Q: What does GGA-PBEsol give for the (101) surface of V5Cr4Zn in P4/mmm (5.7 Å film)?
A: The specific surface energy is 3.19 J/m².

Task: estimate the GGA-PBEsol result for the point defect v_O^{0} in tetragonal cadmium gallium oxide (CdGa2O4) in P-42m (28-site supercell, all Δμ = 0 relative to the elemental phases).
Answer: ΔEf 3.80 eV

Task: estimate the B3PW91 result for NaNdTiO4 in P4/nmm.
Answer: calculated ε(lowest unoccupied) − ε(highest occupied) 4.123 eV and largest on-site spin moment 2.824 Bohr magnetons

Task: estimate the SOGGA result for the point defect Sb_Fe in hexagonal Na6FeS4 in P63mc (substituted fraction x = 1/4).
Answer: electronic density of states near the Fermi level (within about 0.4 eV) 0.278 states/eV per atom, DOS spin polarization near EF -84.51 %, total spin magnetic moment of the cell 11.02 Bohr magnetons and largest on-site spin moment 3.031 Bohr magnetons